When Bi₃Cd₂MnS₆ (#12) is calculated with AM05 (remark: not the ground state), the density of states within about 0.4 eV of the Fermi level is 0.457 states/eV per atom, the spin polarisation near the Fermi level is 0.41 % and the largest spin moment on one atom is 2.768 μB.
We ran DFT (LDA) on manganese diphosphide (MnP₂) (#191) (remark: not the ground state) and found that its density of states within about 0.4 eV of the Fermi level is 0.942 states/eV per atom and its largest spin moment on one atom is 2.577 μB.
When V₂Mo₃HfN₆ (#156) is calculated with optB88-vdW, the density of states within about 0.4 eV of the Fermi level is 0.450 states/eV per atom.
We ran DFT-r2SCAN on BiSnAg₈Ba₄As₆ (#121) and found that its density of states within about 0.4 eV of the Fermi level is 0.310 states/eV per atom.
We ran r2SCAN-L on CrGeAl₂ (#139) and found that its density of states within about 0.4 eV of the Fermi level is 0.487 states/eV per atom and its largest spin moment on one atom is 2.417 μB.
When SrNiPdAlSi (Pma2) is calculated with DFT-HSE06, the density of states within about 0.4 eV of the Fermi level is 0.496 states/eV per atom.
When Fe₃Pt₄Co (#139) is calculated with DFT-r2SCAN (remark: not the ground state; doubtful: the cells may be in different spin or electronic states, so their differences needn't come from the stated change), the density of states within about 0.4 eV of the Fermi level is 0.588 states/eV per atom and the spin polarisation near the Fermi level is -35.10 %.
When Pt₁₂Rh₂Ir (#87) is calculated with optB88-vdW, the density of states within about 0.4 eV of the Fermi level is 1.552 states/eV per atom.
We ran optPBE-vdW on Ni₉Co₂Fe (#123) (at 8 GPa) and found that its density of states within about 0.4 eV of the Fermi level is 1.265 states/eV per atom, its spin polarisation near the Fermi level is -69.98 % and its largest spin moment on one atom is 2.762 μB.
When Zn₄Rh₈CdMgSi₂ (#139) (applied [001]–[100] shear of +1.5%) is calculated with DFT-PBEsol, the density of states within about 0.4 eV of the Fermi level is 0.345 states/eV per atom, the energy relative to the unstrained cell is 1.014 meV/atom and the shear stress is 1.611 GPa.
We ran DFT-r2SCAN on PuRu2Si2 (Fmmm) (+1.2% biaxial strain in the (001) plane) (remark: not the ground state) and found that its density of states within about 0.4 eV of the Fermi level is 0.672 states/eV per atom, its largest spin moment on one atom is 4.945 μB, its energy relative to the unstrained cell is 4.670 meV/atom and its mean in-plane stress, positive in tension is 3.884 GPa.
We ran DFT-PBEsol on Al₇Ta₆ (#166) (-3% axial strain in the [11-20] direction) and found that its density of states within about 0.4 eV of the Fermi level is 0.578 states/eV per atom, its energy relative to the unstrained cell is 12.79 meV/atom and its uniaxial stress, positive in tension is -8.869 GPa.
When Zn₃Sn₂CuO₆ (#99) is calculated with r2SCAN+D3(BJ) (remark: doubtful: a missing or small moment may come from starting with too little spin, or none), the density of states within about 0.4 eV of the Fermi level is 0.282 states/eV per atom.
We ran DFT-PBEsol on Al₄Pt₃Ni₃Co₂ (#6) (at 5 GPa) and found that its density of states within about 0.4 eV of the Fermi level is 0.784 states/eV per atom, its spin polarisation near the Fermi level is -19.64 % and its largest spin moment on one atom is 0.856 μB.
We ran DFT-r2SCAN on LiAuMn (#107) (magnetic configuration: parallel) and found that its density of states within about 0.4 eV of the Fermi level is 0.328 states/eV per atom, its spin polarisation near the Fermi level is -17.97 % and its largest spin moment on one atom is 4.063 μB.
When Mn₂LaSi₂C (#123) (AFM, alternating (001) planes) is calculated with DFT-r2SCAN, the density of states within about 0.4 eV of the Fermi level is 0.440 states/eV per atom and the largest spin moment on one atom is 2.402 μB.